aqueous-phase scission of the germanium–silicon bond in GeH$_2$(SiH$_3$)-SiH$_3$ (a molecular model for SiGe) by the F⁻ ion (no-adduct direct mechanism, +1 explicit H2O, 1 M etchant) was studied in r²SCAN-D4/SMD//B3LYP-D4 (remark: this method missed its lab check; the change with temperature is unreliable; with so few waters the barrier may be far off; ωB97M-V's barriers for Ge and SiGe are far above those from measured etch rates), where its log10 of the Eyring rate per bond in s⁻¹ (80 °C, 1 mol/L of etchant) equals -7.4. The bound He–vacancy pair, with the vacancy on the Si site, in CoSi (cobalt monosilicide) (P2$_1$3) (7 Co and 6 Si around the helium atom) was studied in DFT-r2SCAN, where its Bader charge of He equals -0.11 e and its Bader volume of He equals 4.6 Å³. An O atom (bonded to 3 Hf at 2.08 to 2.27 Å; 2.4 Å from the defect's centre; 4.4 Å into the amorphous HfO2 from the interface) at an O vacancy (charge +2; 5.1 Å into the amorphous HfO2 from the interface) in a stack of a-HfO$_2$-coated a-Al$_2$O$_3$ was studied in HSE06 ΔSCF (remark: atoms' shifts narrowly missed their lab check; one small model of the interface; includes a wider rearrangement of the stack), where its core-level O 1s binding-energy shift (relative to the mean line inside the amorphous HfO2 without the defect) equals 0.38 eV. Within ωB97M-V/SMD//B3LYP-D4, aqueous-phase HF$_2$⁻ attack cleaving the Ti–N linkage of the TiF$_3$-NH$_2$ cluster representing an oxidized titanium nitride surface (with 3 more explicit water molecules and 1 mol dm⁻³ etchant, entering group attaches to the metal first, not the most favourable route found) (remark: this method missed its lab check; the metal has fewer neighbors than in many solids, so may react far more easily than its film; the metal may hold too few waters; ωB97M-V's barriers on metals are below measured ones) is found to have a Gibbs energy barrier at 25 °C (largest rise from the reactants or any minimum reached first) of 59.1 kJ/mol. Se replacing a dangling-bond N atom whose three back-bonds go to Ga, near the Si$_3$N$_4$/GaN interface on the polar faces of GaN (d = 1.0 Å into GaN, interface 2: N-polar GaN(000$\bar{1}$)/Si$_3$N$_4$) was studied in DFT-r2SCAN (remark: one site in one model; not checked against measurements), where its passivation reaction energy (negative if exothermic) exchanging atoms with trigonal Se and N2 molecules (Fermi level at mid-gap of GaN) equals -0.16 eV. Within DFT-r2SCAN, an O atom (bonded to 2 In and 1 Ga; 2.66 Å from the defect) at interstitial H (charge -1; as H on metal; nearest metals Ga at 1.6 Å, In at 2.5 Å, In at 2.8 Å, In at 3.0 Å and Ga at 3.2 Å) in amorphous In-Ga oxide (In:Ga = 2:1) (remark: such values missed their lab check; a learned potential made the glass; usually not the lowest form at this charge) is found to have a quadrupole coupling C_Q of ¹⁷O of 6.10 MHz and a field-gradient asymmetry η of 0.36. Sb on Se's site in MgZnSe2 (P-4m2) (an ordered alloy) was studied in r²SCAN+rVV10 with HSE06 band edges (remark: a charge may not be stable; an unsure finite-size correction; the host's gap may be too narrow; this method missed its lab check), where its transition level above valence band (+3/+2) equals 0.24 eV and its transition level below conduction band (+3/+2) equals 2.70 eV. Within DFT-HSE06, the arsenic dangling bond backed by one indium and two gallium atoms in the vicinity of the Al$_2$O$_3$/In$_{0.5}$Ga$_{0.5}$As(110) interface (1.1 Å into the In0.5Ga0.5As from interface 2, the lower (110) face of In0.5Ga0.5As against Al2O3, total charge -1, reaction: As-H + H in a bond of the channel → bare As + H2) (remark: one path at one site in one model; the bonds that change differ from those named; the reactants have a lower arrangement; not checked against measurements) is found to have an energy of the initial state relative to the neutral dangling bond alone, H2 in the gas and an electron at the conduction edge of In0.5Ga0.5As of 1.49 eV. Interstitial N (N$_{i}$) in β-gallium oxide (C2/m) (neutral, 1 unpaired electron, 1e20 defects/cm³, axes b < c < a) was studied in HSE06 (partly with r²SCAN force constants) + T-matrix and Boltzmann transport (remark: the same calculation in r2SCAN missed its lab check; leaves out scattering by the defect's spin or reorientation), where its lattice thermal conductivity at 300 K (along a) equals 11.3 W/(m K), its lattice thermal conductivity at 300 K (along b) equals 17.3 W/(m K) and its lattice thermal conductivity at 300 K (perpendicular to a and b) equals 15.1 W/(m K). Within DFT-r2SCAN, B on Si's site with added H near the interface of pseudomorphic Si0.75Ge0.25 on Si(001) (0.7 Å into the Si from interface 1) (remark: one site in one model; the passivant doesn't stay bonded at the defect; not checked against measurements) is found to have a binding energy (positive if bound) relative to a free H atom (charge -1 before and after) of 0.48 eV. Cu substituting for Zn (CuZn) in ZnSe (zinc selenide) (μ$_{tot}$(q = 0) = 1 μB, μ$_{tot}$(q = -1) = 0 μB) was studied in DFT-HSE06, where its mass-weighted displacement ΔQ between the charge states (0/-1) equals 2.58 amu^½ Å and its largest displacement of an atom between the charge states (0/-1) equals 0.10 Å. Within HSE06 on r²SCAN geometries, an O atom (bonded to 2 In and 1 Ga; 3.74 Å from the defect) at an O vacancy with one H 2.3 Å away (charge -1; as H on metal; the missing O was bonded to 1 In and 2 Ga; the metals nearest to the vacant site are Ga at 1.7 Å, In at 1.7 Å, Ga at 2.2 Å, Zn at 3.2 Å and In at 3.2 Å) in a-InGaZnO (In:Ga:Zn = 2:1:1) (remark: such values missed their lab check; a learned potential made the glass; it may ionize in a larger cell; metals trap two of the electrons, and in HSE06 such forms are almost never as stable as charge +1) is found to have a quadrupole coupling C_Q of ¹⁷O of 5.40 MHz. An ordered monolayer of the amine C4H11N (R-NH2 → RNH2*, R = butyl) on clean Ta-terminated θ-TaN(0001) (grafting density 3.84 molecules/nm², 2 per simulation cell) was studied in r²SCAN+rVV10 on rev-vdW-DF2 geometries (remark: not checked against measurements), where its work function of the uncoated surface equals 5.24 eV. The reaction SiH3Cl(g) → SiH3* + Cl* (dissociative adsorption; SiH3 goes to the Ge atom and Cl to the Sn atom) at neighbouring atoms of two dimers in one row (bare Ge and bare Sn) on otherwise H-covered Ge(001)-2×1 (2.56 nm² cell) was studied in r²SCAN+rVV10 (remark: this method missed its lab check on barriers), where its activation barrier (from the adsorbed state) equals 0.50 eV, its transition-state energy (relative to the separated reactants) equals 0.03 eV, its reverse barrier equals 1.70 eV and its overall barrier (largest rise from any state to a later one) equals 0.50 eV. the reaction MoCp(CO)2(NO)* → Mo(CO)2(NO)* + (Cp)* on Mo(110) precovered with 11.4 O per nm² (1.75 nm² cell) was studied in rev-vdW-DF2 (remark: this method missed its lab check on clean surfaces' barriers; the layer has a lower arrangement that the search missed; the layer rearranges into a higher form than its reference, and a lower one may exist), where its energy of the transition state relative to the gas-phase reactant equals 0.36 eV. Within DFT-PBEsol, the band of the skeletal bend at C bonded to O and W (mixed with the skeletal bend at W bonded to five C and four Ru; the higher in wavenumber of 2 such; 5 modes per cell) at the reacting site after the step W(CO)6 → W(CO)5* + CO* on bare Ru(0001) (1.0 nm² cell) (remark: such values missed their lab check in r2SCAN+rVV10; the product may have lower forms) is found to have a harmonic wavenumber (intensity-weighted mean) of 498 cm-1. An O atom (bonded to 2 Ga and 1 Zn at 1.82 to 2.20 Å) in a-GaZnO (Ga:Zn = 5:1) (undefected host, quenched structure no. 4) was studied in DFT-r2SCAN (remark: such values missed their lab check; a learned potential made the glass), where its quadrupole coupling C_Q of ¹⁷O equals 4.18 MHz and its field-gradient asymmetry η equals 0.71. the HF-assisted oxidation by H$_2$O$_2$ in water of the Si-Ge bond in a SiH$_3$-GeH$_3$ cluster representing SiGe (stepwise oxidation mechanism, with 3 additional explicit waters, etchant as a preformed complex at 1 M) was studied in ωB97M-V/C-PCM//B3LYP-D4 (remark: this method missed its lab check; ωB97M-V's barriers for Ge and SiGe are far above those from measured etch rates), where its Gibbs energy barrier at 25 °C (largest rise from the reactants or any minimum reached first) equals 138.8 kJ/mol and its log10 of the Eyring rate per bond in s⁻¹ (25 °C, 1 mol/L of preassociated etchant) equals -11.5. Pt on Al's site in AuAl2 (Fm-3m) (rich limits set by the pure elements or spontaneous vacancies, ignoring other compounds) was studied in RPBE on r²SCAN geometries (remark: not checked against measurements), where its solution energy (Au-rich, Pt from bulk Pt) equals -0.31 eV and its solution energy (Al-rich, Pt from bulk Pt) equals 0.31 eV. Within B2GP-PLYP-D3(BJ)//ωB97X-D3(BJ), the gas-phase dissociative ionization e⁻ + YPhCl2 → YPhCl + Cl⁺ + 2 e⁻ (remark: not checked against measurements) is found to have a thermochemical threshold energy at 0 K of 18.23 eV. Within PBEsol on r²SCAN+rVV10 geometries, a freestanding Hf$_{0.5}$Zr$_{0.5}$O$_2$ membrane with (111) faces and 5 cation layers, derived from the polar oIII polymorph (Pca2_1) (each surface takes up 4 O as peroxide per 45 Å² cell, polar direction c, Hf and Zr ordered in alternate layers) (remark: not checked against measurements; includes the effect of the field from its faces' net charge) is found to have an excess energy per surface area (mean of both faces, relative to the crystal and free O2 at 0 K) of 1.854 J/m², an energy relative to the bulk monoclinic (P21/c) phase and free O2 at 0 K of 580.4 meV per cation and an energy change from the bare film (per O added as a peroxide, taking up O2, negative if favorable) of 0.357 eV. the homogeneous gas-phase protolytic reaction between MoCl$_4$ and PH$_3$ producing Mo(PH$_2$)Cl$_3$ and HCl was studied in PW6B95-D3(BJ)//ωB97X-D3(BJ) (remark: the same calculation in ωB97M-V missed its lab check on transition metals' reaction enthalpies), where its reaction enthalpy at 298 K equals 63.3 kJ/mol. A Ga atom (neighbours O at 1.89, 1.90, 1.96 and 2.02 Å; H at 1.69 Å; nearest metal In at 3.09 Å; 1.69 Å from the defect) at interstitial H (charge -1; as H on metal; nearest metals Ga at 1.7 Å, In at 1.9 Å, Ga at 3.1 Å, Ga at 3.2 Å and In at 3.2 Å) in a-InGaO (In:Ga = 1:2) was studied in LAK on r²SCAN geometries (remark: such values missed their lab check; a learned potential made the glass; usually not the lowest form at this charge; includes a lasting rearrangement of the glass), where its quadrupole coupling C_Q of ⁷¹Ga equals 10.3 MHz and its field-gradient asymmetry η equals 0.62. Within r²SCAN with HSE06 band edges, Rh on Mg's site in MgZn7Se8 (F-43m) (an ordered alloy) is found to have a lowest stable charge of -1 e. the reaction Ir(cod)(Cp)* → Ir(cod)* + (Cp)* on Ir(211) precovered with 7.7 O per nm² (1.82 nm² cell, cod: 1,5-cyclooctadiene) was studied in RPBE//rev-vdW-DF2 (remark: any barrier to entering the layer is left out; DFT didn't follow the whole path), where its energy of the transition state relative to the gas-phase reactant equals 1.01 eV. A Cl atom (bonded to Ti; one of 2 alike) of intact adsorbed TiCl4 on hydroxylated monoclinic ZrO2(-111), with 4.5 bridging OH per nm² (coverage 0.75 per nm²) was studied in HSE06 ΔSCF on r²SCAN+rVV10 geometries (remark: not checked against measurements; a bond of the surface opens), where its core-level Cl 2p3/2 binding-energy shift (relative to Cl bonded to Ti in gaseous TiCl4) equals -3.17 eV. Within r²SCAN on HSE06 geometries, Ti substituting for B (TiB) in BN (boron nitride) (F$\bar{4}$3m) (charge state 0, S = 1/2, approximately D$_{2d}$ symmetry) is found to have a net spin on all the B atoms of 0.08 electrons, a net spin on all the N atoms of 0.08 electrons and a net spin on all the Ti atoms of 0.83 electrons. Within HISS, near-interface In_Si in an a-SiO$_2$/a-InGaZnO$_4$ stack (at a depth of 0.9 Å in amorphous SiO$_2$ from interface 2, 4-fold coordinated by O) (remark: one site in one model; includes a wider rearrangement of the stack; involves a charge at which the stack's own anions bond to each other; not converged with the cell's size; the same calculation in HSE06 missed its lab check) is found to have a transition level above valence band of amorphous InGaZnO4 (+1/0) of 0.24 eV. Within DFT-r2SCAN, B on Si's site next to Ti on Hf's site in HfSiO4 (I41/amd) (in its lowest form at each charge) (remark: the pair may not be bound; the supercell may bias an open shell's anisotropy; not checked against measurements) is found to have a slope of the formation energy with tensile biaxial strain in the (001) plane (charge -3, Fermi level at the valence band top) of -25 meV/%, a slope of the formation energy with tensile strain under uniaxial stress along [100] (charge -3, Fermi level at the valence band top, minimum over orientations) of -34 meV/% and a slope of the formation energy with tensile strain under uniaxial stress along [100] (charge -3, Fermi level at the valence band top, maximum over orientations) of 10 meV/%. The reaction GeH3SiH3(g) → GeH3* + SiH3* (dissociative adsorption) at two bonded surface atoms (bare Ge and bare Ge) on otherwise H-covered Ge(110) (1.36 nm² cell) was studied in transition-state theory on rev-vdW-DF2//r²SCAN+rVV10 (remark: r2SCAN+rVV10 missed its lab check on barriers; a lower path may exist), where its log10 of the rate of crossing the barrier in s⁻¹ (from the gas at 1 Torr, per free site, 300 °C) equals -1.6, its log10 of the rate of crossing the barrier in s⁻¹ (from the gas at 1 Torr, per free site, 400 °C) equals -1.2, its log10 of the rate of crossing the barrier in s⁻¹ (from the gas at 1 Torr, per free site, 500 °C) equals -0.8, its log10 of the rate constant of crossing the barrier in s⁻¹ (from the adsorbed state, 300 °C) equals 6.4, its log10 of the rate constant of crossing the barrier in s⁻¹ (from the adsorbed state, 400 °C) equals 7.2 and its log10 of the rate constant of crossing the barrier in s⁻¹ (from the adsorbed state, 500 °C) equals 7.8. Within r²SCAN on HSE06 geometries, vanadium substituting for Hf in monoclinic hafnium oxide (charge -1, spin 1, about C1 symmetry, nucleus: Hf with 7 O at 2.04 to 2.25 Å, 3.4 Å from the atom with the most spin) is found to have a net spin on the atom (in its Voronoi cell) of 0.001 electrons. Within DFT-r2SCAN, B on Si's site next to Mg on Si's site in alpha-quartz SiO2 (P3221) (in its lowest form at each charge) (remark: the supercell may bias an open shell's anisotropy; not checked against measurements) is found to have a lowest principal value of the elastic dipole (positive if it expands the crystal) (charge -2, Fermi level at the valence band top) of -3.2 eV, a middle principal value of the elastic dipole (positive if it expands the crystal) (charge -2, Fermi level at the valence band top) of 0.4 eV and a highest principal value of the elastic dipole (positive if it expands the crystal) (charge -2, Fermi level at the valence band top) of 6.1 eV.